Simulation summary

crystal; symmetry; theory; result
Cd4BeS5; No. 119; HSE; volume 22.9 Å³ per atom
YAl3O6; No. 148; GGA-PBEsol; volume 10.5 Å³ per atom
Ga3Al5As4P4; No. 160; r²SCAN; "density 3.685 g/cm³; mean distance to the nearest neighbour 2.397 Å; lattice constant a 3.940 Å; lattice constant c 77.18 Å; mean distance from the P site to its 4 nearest neighbours 2.391 Å"
Ru2GeZn; No. 123; HSE; bulk modulus 209 GPa
Mg2TeS; No. 8; HSE; "density 3.121 g/cm³; mean distance to the nearest neighbour 2.548 Å; lattice constant a 15.73 Å; lattice constant b 4.312 Å; lattice constant c 7.414 Å; β of the conventional cell 118.2 °"
TaCuSn; P63/mmc; DFT-LDA; lowest optical phonon at the zone centre (negative if imaginary) 69.08 cm⁻¹
La2Ga3Ge; No. 25; GGA-PBEsol; formation energy -0.77 eV per atom
Mg4CuAl; I422; HSE12; calculated band gap 0.00 eV